{"formula": "Zr2PoO6", "sg": "No. 162", "xc": "r2SCAN meta-GGA", "formation energy per atom [eV atom⁻¹]": -2.7}
{"formula": "Na2CaTeBr2", "sg": "I4/mmm", "xc": "r2SCAN+rVV10 with independent particles and HSE06's gap, at long wavelengths", "long-wavelength birefringence in the independent-particle approximation": 0.103, "index of refraction n(λ → ∞) at the independent-particle level": 1.96}
{"formula": "Bi2Te5O13", "sg": "No. 2", "xc": "r2SCAN+rVV10", "ρ [g/cm3]": 6.68, "decomposition energy ΔEd (compound minus competing phases) [meV per atom]": 5, "cohesive energy of the solid [eV atom⁻¹]": 3.95}
{"formula": "Sn2TeBr2", "sg": "No. 164", "xc": "r2SCAN meta-GGA", "ε∞": 9.52}
{"formula": "Zr2B2S", "sg": "No. 194", "xc": "r2SCAN+rVV10", "formation energy per atom [eV atom⁻¹]": -1.4}
{"formula": "Ba3Ge2C6H3", "sg": "No. 160", "xc": "GGA-PBEsol", "ρ(300 K) for 8 nm × 8 nm wire [micro-ohm cm]": 34.1}
{"formula": "NaTe", "sg": "No. 63", "xc": "r2SCAN meta-GGA", "ε∞": 7.06}
{"formula": "Ni5Ti3P4", "sg": "No. 6", "xc": "r2SCAN meta-GGA", "V/N [Å³/atom]": 12}
{"formula": "Tl3(TeO3)F", "sg": "R3", "xc": "DD-r2SCANH with spin-orbit coupling", "calculated energy band gap [eV]": 3.7}
{"formula": "Ge4Si", "sg": "No. 88", "xc": "r2SCAN+rVV10", "remark": "without LO-TO splitting", "highest-frequency Γ mode without LO–TO splitting [cm-1]": 399}
{"formula": "NaTeO3", "sg": "No. 46", "xc": "r2SCAN meta-GGA", "V/N [Å³/atom]": 16}
{"formula": "Pb2Ba", "sg": "No. 164", "xc": "r2SCAN+rVV10", "plasmonic figure of merit −ε′/ε″ at 1064 nm": 0.00, "reflectivity R(λ = 1064 nm) [%]": 46, "light transmittance τv of a layer of thickness 10 nm under daylight illumination [%]": 20, "reflectivity difference ΔR between polarisations at λ = 1064 nm [points]": 6}
{"formula": "antimony(III) sulfide", "sg": "No. 11", "xc": "HSE06 hybrid DFT", "calculated energy band gap [eV]": 1.3, "experimental value": "Sb2S3 (Pnma): band gap = 1.78 eV (298 K, direct)"}
{"formula": "LiLa2FeO6", "sg": "R-3", "xc": "r2SCAN+U", "V/N [Å³/atom]": 11}
{"formula": "Zn4CuPS3", "sg": "No. 160", "xc": "r2SCAN meta-GGA", "magnetization M [μB per atom]": 0.0}
{"formula": "Pb4CaO5", "sg": "No. 87", "xc": "r2SCAN meta-GGA", "magnetization M [μB per atom]": 0.0}